Q: What does r2SCAN+rVV10 give for Rb$_{2}$BiTe$_{2}$ in Cmc2$_{1}$, No. 36?
A: The average volume per atom is 42 Å³ per atom.

Q: What does r2SCAN+rVV10 give for Ce$_{3}$Pd$_{3}$Bi$_{4}$ in I$\bar{4}$3d, No. 220?
A: The average volume per atom is 25 Å³ per atom.

Q: What does r²SCAN give for CaIr$_{2}$Ga$_{5}$ in Immm, No. 71?
A: The average volume per atom is 18 Å³ per atom.

Q: What does r²SCAN give for Ni$_{2}$RhIr in I$\bar{4}$m2, No. 119?
A: The average volume per atom is 12 Å³ per atom.

Task: estimate the r²SCAN result for Li2NpPuN4 in I-4m2.
Answer: average volume per atom 13 Å³ per atom

Q: What does r²SCAN give for YRhP in P$\bar{6}$m2, No. 187?
A: The average volume per atom is 19 Å³ per atom.

Task: estimate the r²SCAN result for Dy$_{6}$Cu$_{16}$Al$_{7}$ in Fm$\bar{3}$m, No. 225.
Answer: average volume per atom 16 Å³ per atom

Q: What does r²SCAN give for Ba$_{8}$AgAu$_{5}$ in I$\bar{4}$, No. 82?
A: The average volume per atom is 37 Å³ per atom.